Computed values

With DFT-r2SCAN, we obtain for the (110) surface plane of GaAlSb2 in I-42d (17.4 Å film) an electron affinity (EA) of 4.0 eV.

Calculations on a V_Ag (q = 0) center in Zr4CoAg in P4/mmm (24-atom cell) with DFT-r2SCAN yield a density of states within about 0.4 eV of the Fermi energy of 0.695 states/eV per atom, a spin polarisation of the electronic states near the Fermi level of -3.15 %, a net spin magnetic moment per cell of 4.399 μB and a largest on-site spin moment of 1.518 μB.

Calculations on TaTiPtAl3 in P6_3mc with revTPSS yield a density of states within about 0.4 eV of the Fermi energy of 0.682 states/eV per atom and a formation energy referenced to the P63/mmc phases of Ta2PtAl3 and Ti2PtAl3 of 16.64 meV/atom.

With DFT-r2SCAN, we obtain for a Co_Os center in CsK2OsO4 in I-4m2 (1 in 4) an a-axis lattice constant of 6.299 Å, a cell length c of 8.288 Å, a mean distance between the dopant and its 4 nearest neighbours of 1.792 Å and a ΔV_atom/V_atom of 3.470 %.

With PET-MAD-S 1.6 (machine-learned potential), we obtain for KNaLi4Ag2I8 in Cm a formation energy of -1.3 eV atom⁻¹.

Calculations on a Sr_Ba center (site 2 of 2) in nine-layer rhombohedral barium ruthenate (1 in 6) with AM05 yield a density of states within about 0.4 eV of the Fermi energy of 0.601 states/eV per atom.

Calculations on Co5Al3Ga3 in Imm2 with MACE-MPA-0 (machine-learned potential) yield a polycrystalline transverse sound velocity of 3.527 km s⁻¹ and a θD from elastic constants of 503.1 K.

With DFT-HSE06, we obtain for a sheet of ZrSn2S2Se4 (remark: doubtful) an electron affinity (EA) of 5.4 eV.

With r2SCAN+D3(BJ)-ATM+SOC, we obtain for In3Se2S2 in R3m a density of states within about 0.4 eV of the Fermi energy of 0.328 states/eV per atom.

With rev-vdW-DF2, we obtain for a V_Mo (q = 0) center in Mo2GaB in P6_3/mmc (32-atom cell) a density of states within about 0.4 eV of the Fermi energy of 0.447 states/eV per atom.

With TM, we obtain for RhAuCu2 in P4/mmm a density of states within about 0.2 eV of the Fermi energy of 1.034 states/eV per atom and a Fermi velocity averaged over the Fermi surface of 2.943 10⁵ m/s.

With DFT-PBEsol, we obtain for a Ga_Si center in RuNi3Si8 in Fmmm (1 in 16) a density of states within about 0.4 eV of the Fermi energy of 0.263 states/eV per atom.

With DFT-r2SCAN, we obtain for Zr9Si15Ge2C22 in P3 (close pair) a largest on-site spin moment of 0.000 μB.

With DFT-PBEsol, we obtain for Ba2Au in Fd-3m (remark: without LO-TO splitting) a highest phonon wavenumber at q = 0 (without LO–TO splitting) of 95 cm^-1.

With r2SCAN+rVV10, we obtain for the (001) surface plane of thallium manganese chloride in Pnma (14.4 Å film) an electron affinity (EA) of 3.3 eV.

With r2SCAN+rVV10, we obtain for a Mn_Mg center (13-fold site) in Mg3RhAg2 in P4/mmm (1 in 12) a density of states within about 0.4 eV of the Fermi energy of 0.297 states/eV per atom, a spin polarisation of the electronic states near the Fermi level of 1.53 %, a net spin magnetic moment per cell of 4.253 μB and a largest on-site spin moment of 4.122 μB.

In the lab, ZnSnP2 (I-42d) shows a band gap of 1.66 eV. Calculations on chalcopyrite ZnSnP2 in I-42d with DFT-HSE06 yield a calculated widest gap in the density of states around EF of 1.682 eV and a calculated HOMO-LUMO gap of 1.682 eV.

Calculations on a V_Cu (q = 0) center (next to 5 Al, 6 Cu and 1 Ga) in Cu7GaAl4 in P-1 (24-atom cell) with HISS yield a density of states within about 0.4 eV of the Fermi energy of 0.181 states/eV per atom.

Calculations on the (100) surface plane of VRh in Cmmm (17.3 Å film) with HISS yield a density of states within about 0.2 eV of the Fermi energy of 0.389 states/eV per atom.

With optPBE-vdW, we obtain for the (11-20) surface of Mg2Pd3Sn2 in R3m (6.7 Å film) an electron work function of 4.4 eV.

Calculations on the (10-10) surface plane of Bi2AsTe in R-3m (7.8 Å film) with DFT-r2SCAN yield an average nearest-neighbor distance of 2.880 Å, a separation of the film's two opposite outermost atomic planes of 6.803 Å and a minimum nearest-neighbour distance of 2.779 Å.

With mTASK, we obtain for quadruple perovskite YMn3Al4O12 (remark: not the ground state) a calculated energy band gap of 2.7 eV.

With DFT-PBEsol, we obtain for Sn4Cd4S4TeSe3 in Fmm2 a volume per atom of 24 A^3/atom.

Calculations on the (101) surface of ScMo2Al4 in I4/mmm (8.2 Å film) with DFT-r2SCAN yield an average nearest-neighbor distance of 2.615 Å, a separation of the film's two opposite outermost atomic planes of 6.683 Å and a minimum nearest-neighbour distance of 2.432 Å.